An O atom (bonded to 1 Ga and 2 Zn; 3.78 Å from the defect) at an O vacancy holding one H (charge +1; as H on metal; the missing O was bonded to 1 Ga and 3 Zn; nearest metals Ga at 1.8 Å, Zn at 2.0 Å, Zn at 2.3 Å, Zn at 3.1 Å and Ga at 3.4 Å) in amorphous Ga-Zn mixed oxide with a molar Ga-to-Zn ratio of 1:2 was studied in LAK on r²SCAN geometries (remark: such values missed their lab check; a learned potential made the glass; includes a lasting rearrangement of the glass), where its C_Q(¹⁷O) equals 4.10 MHz. the reaction 4 Pt(s) + B2H6(g) → 2 Pt2B(s) + 3 H2(g) was studied in rev-vdW-DF2 (remark: not checked against measurements), where its reaction energy from total electronic energies equals -1.13 eV, its free energy change of the reaction at 200 °C, 1 bar of each gas equals -2.63 eV, its free energy change of the reaction at 300 °C, 1 bar of each gas equals -2.86 eV and its free energy change of the reaction at 400 °C, 1 bar of each gas equals -3.10 eV. An ordered monolayer of the thiol C11H25NS (R-SH → RS* + ½ H2, R = 11-aminoundecyl) on clean Co(0001) single-crystal surface (surface density 5.44 molecules per nm², 2 in each cell) was studied in r²SCAN+rVV10 on rev-vdW-DF2 geometries (remark: not checked against measurements), where its energy of reaction per attached molecule starting from the unfunctionalised substrate and the gas (negative if downhill) equals -2.71 eV and its work function of the unfunctionalized surface equals 5.12 eV. Within r²SCAN-D4//ωB97X-D3(BJ), gaseous Ta(SiH3)(CO)4 is found to have a singlet–triplet gap (E_T − E_S) of 52.0 kJ/mol. Si2Cl6(ad) → 2 SiCl3(ad) on Si-terminated Mo3Si(110), precovered with 5.9 Br per nm² (cell cross-section 1.35 nm^2) was studied in harmonic transition-state theory on RPBE//rev-vdW-DF2 (remark: the layer rearranges into a higher form than its reference, and a lower one may exist; a lower path may have been missed; may be too fast, as any rise to the separated fragments isn't counted; further bonds break past the saddle; the reactant is unbound in this method, so this means little), where its log10(k_1/s⁻¹), forward step, T = 200 °C equals -28.4, its log10(k_1/s⁻¹), forward step, T = 300 °C equals -21.3 and its log10(k_1/s⁻¹), forward step, T = 400 °C equals -16.3. Within ωB97M-V//ωB97X-D3(BJ), the silyl-transfer reaction VCl4 + SiH4 → V(SiH3)Cl3 + HCl in the gas phase (remark: not checked against measurements) is found to have an activation enthalpy at 298 K relative to the separated reactants on the doublet surface of 155.2 kJ/mol. Within HSE06-D3(BJ)//r²SCAN+rVV10 with a ωB97M-V cluster correction, the etch step (*Si)3Si(CH3) + H2O(g) → (*Si)2Si(CH3)(OH) + *SiH (H2O breaking the Si-Si back bond) on Si(111) with a monolayer of H (one on each outermost Si atom) (supercell cross-section 1.15 nm²) (remark: r2SCAN+rVV10 missed its lab check on barriers) is found to have an intrinsic activation barrier (referenced to the adsorbed reactants) of 2.16 eV, a TS energy relative to isolated reactants of 2.05 eV and a back-reaction barrier of 1.86 eV. Within HSE06 ΔSCF on r²SCAN geometries, the O atom (of those within 4 Å) whose 1s level changes most at an O vacancy holding one H (charge -1; with two electrons trapped on metals) in amorphous 1:4:1 indium-gallium-zinc oxide (remark: not checked against measurements; a learned potential made the glass; without the cell's charged background, about 0.2 eV higher per unit of positive charge; some sites may ionize in a larger cell; some sites include a lasting rearrangement of the glass; most sites are probably less stable than at charge +1) is found to have an average O 1s binding energy shift of 26 sites with respect to the O average in the defect-free film of -0.35 eV, an O 1s core-level binding energy shift relative to the O average in the defect-free film (minimum over 26 sites) of -1.30 eV, an O 1s core-level shift (CLS) from the mean O 1s BE of the defect-free film, maximum across 26 sites of 0.94 eV, a mean O 1s binding-energy shift of the 5 sites coordinated by 2 Ga and 1 Zn, referenced to the mean for O in the defect-free film of -0.43 eV, a ΔE_B(O 1s) relative to the O average in the defect-free film (mean of the 4 sites coordinated to 3 Ga) of 0.09 eV and a mean O 1s binding-energy shift of the 6 sites coordinated by 1 In and 2 Ga, referenced to the mean for O in the defect-free film of -0.47 eV. the first intermediate species in the mechanism by which HF2⁻ splits the Sc–O linkage of ScCl2(H2O)–OSc(OH)2(H2O) (a molecular cluster model of Sc2O3) in water (3 further explicit waters, etchant at 1 mol/L, a path on which the metal first binds the new group; at this point: with the bond whole and a new group other than water on the metal) was studied in B3LYP-D4/C-PCM, where its d(Sc–O) for the bond to the leaving group equals 2.091 Å, its d(Sc–F) of the new bond equals 1.935 Å and its angle θ between the newly formed bond and the bond to the leaving group (LG) equals 93 deg. An In atom (bonded to 6 O; 2.77 Å from the defect) at an O vacancy with one H 2.0 Å away (charge -1; as H on metal; the missing O was bonded to 3 In and 1 Ga; the metals nearest to the vacant site are Ga at 1.8 Å, In at 1.8 Å, In at 2.2 Å, In at 2.4 Å and Ga at 3.8 Å) in amorphous 3:2:1 indium-gallium-zinc oxide was studied in r2SCAN (remark: not checked against measurements; a learned potential made the glass; it may ionize in a larger cell; metals trap two of the electrons, and in HSE06 such forms are almost never as stable as charge +1; without the cell's charged background, about 0.2 eV higher per unit of positive charge; with the core hole its sign may differ), where its In 1s BE shift (initial state only) vs. mean In BE of the defect-free film equals 0.13 eV and its defect-induced initial-state shift in the In 1s binding energy of the same atom equals 0.12 eV. Within rev-vdW-DF2, scission of surface-bound SiIOCH(CH3)2 into surface-bound CH3CH(CH3)O and SiI on the Si/Ti termination of Ti5Si3(0001) (remark: this method missed its lab check; the program warned about an electronic state; the barrier may be too low, as DFT didn't follow the whole path) is found to have a transition-state energy relative to the adsorbed reactant of 0.52 eV. Within r²SCAN on HSE06 geometries, Zn on Al's site next to a vacancy of O in α-Al2O3 (R-3c) (charge 0, spin 1/2, about C1 symmetry, nucleus: O with 3 Al at 1.80 to 1.94 Å and 1 Zn at 2.17 Å, 2.17 Å from the atom with the most spin) (remark: in a test radical the isotropic part was over 25% off the all-electron value) is found to have an isotropic hyperfine parameter a for ¹⁷O of -25.3 MHz and an electron–nuclear dipolar coupling constant T for ¹⁷O (A∥ = A_iso + 2T) of -5.57 MHz.